Calculated properties

orthorhombic calcium palladium germanide Ca₃Pd₂Ge₃ (space group No. 63); DFT (r2SCAN); real part of the dielectric function at 633 nm 2.8; optical dielectric constant (imaginary part, 633 nm) 14
orthorhombic Ca-Rh-Pd-Zn compound Ca₂RhPdZn (space group No. 44); DFT (r2SCAN); real part of the dielectric function at 633 nm -1.6; optical dielectric constant (imaginary part, 633 nm) 12
MgPtSi (space group Pnma); DFT (r2SCAN); real part of the dielectric function at 633 nm -6.4; optical dielectric constant (imaginary part, 633 nm) 19
tetragonal calcium platinum copper silicide Ca₂Pt₄CuSi₃ (space group No. 115); DFT (r2SCAN); real part of the dielectric function at 633 nm -7.0; optical dielectric constant (imaginary part, 633 nm) 13
orthorhombic La3 Sb1 Se2 (space group No. 71); r²SCAN+rVV10; real part of the dielectric function at 633 nm 5.0; optical dielectric constant (imaginary part, 633 nm) 3.7
orthorhombic palladium gold arsenide Pd₆Au₅As (space group No. 71); DFT (r2SCAN); real part of the dielectric function at 633 nm -7.6; optical dielectric constant (imaginary part, 633 nm) 18
Cu8In3Sn (space group P3m1); DFT (r2SCAN); real part of the dielectric function at 633 nm -21; optical dielectric constant (imaginary part, 633 nm) 21
orthorhombic Y-Sc-Al compound YScAl (space group No. 63); DFT (r2SCAN); real part of the dielectric function at 633 nm 2.0; optical dielectric constant (imaginary part, 633 nm) 22
orthorhombic barium zinc silicide Ba₃Zn₃Si₂ (space group No. 63); DFT (r2SCAN); real part of the dielectric function at 633 nm 1.2; optical dielectric constant (imaginary part, 633 nm) 14
cubic Hf-Nb compound HfNb₁₅ (space group No. 221); DFT (r2SCAN); real part of the dielectric function at 633 nm -3.5; optical dielectric constant (imaginary part, 633 nm) 15
orthorhombic Cu-Au-Al compound CuAu₂Al₂ (space group No. 59); DFT (r2SCAN); real part of the dielectric function at 633 nm -12; optical dielectric constant (imaginary part, 633 nm) 6.4
trigonal strontium indium titanium oxide Sr₃InTi₂O₉ (space group No. 164); DFT (r2SCAN); real part of the dielectric function at 633 nm 3.5; optical dielectric constant (imaginary part, 633 nm) 0.14
orthorhombic Mg-Pd-Au compound Mg₅Pd₆Au (space group No. 71); DFT (r2SCAN); real part of the dielectric function at 633 nm -8.2; optical dielectric constant (imaginary part, 633 nm) 12
rhombohedral Ru-Pt compound Ru₂Pt₃ (space group No. 166); DFT (r2SCAN); real part of the dielectric function at 633 nm -36; optical dielectric constant (imaginary part, 633 nm) 31
cubic Ca-Rh-In compound Ca₃Rh₄In₄ (space group No. 217); DFT (r2SCAN); real part of the dielectric function at 633 nm -5.8; optical dielectric constant (imaginary part, 633 nm) 11
Ni2PtP (space group Cmcm); DFT (r2SCAN); real part of the dielectric function at 633 nm -2.5; optical dielectric constant (imaginary part, 633 nm) 20
La2Pd3AgSb4 (space group P-4m2); DFT (r2SCAN); real part of the dielectric function at 633 nm 3.9; optical dielectric constant (imaginary part, 633 nm) 19
orthorhombic La-Cu-Al compound LaCu₄Al (space group No. 65); DFT (r2SCAN); real part of the dielectric function at 633 nm -9.8; optical dielectric constant (imaginary part, 633 nm) 9.1
cubic Ca-La-Co compound CaLa₃Co (space group No. 221); DFT (r2SCAN); real part of the dielectric function at 633 nm -0.22; optical dielectric constant (imaginary part, 633 nm) 16
monoclinic yttrium scandium zirconium nitride YSc₂ZrN₄ (space group No. 10); DFT (r2SCAN); real part of the dielectric function at 633 nm 1.8; optical dielectric constant (imaginary part, 633 nm) 0.46
tetragonal calcium platinum zinc silicide Ca₂Pt₄ZnSi₃ (space group No. 115); DFT (r2SCAN); real part of the dielectric function at 633 nm -9.6; optical dielectric constant (imaginary part, 633 nm) 13
monoclinic S1 Sc6 Te2 (space group No. 12); DFT (r2SCAN); real part of the dielectric function at 633 nm 0.45; optical dielectric constant (imaginary part, 633 nm) 14
rhombohedral Rh-Bi compound Rh₂Bi₃ (space group No. 167); DFT (r2SCAN); real part of the dielectric function at 633 nm -2.2; optical dielectric constant (imaginary part, 633 nm) 21
tetragonal Ti-Ta-Mn compound TiTa₃Mn₄ (space group No. 123); DFT (r2SCAN); real part of the dielectric function at 633 nm 20; optical dielectric constant (imaginary part, 633 nm) 32